Computed values

Crystal & Symmetry & Theory & Theoretical bandgap [eV] \\
\hline
NbBr$_{3}$F$_{6}$ & No. 2 & r2SCAN+rVV10 & 1.9 \\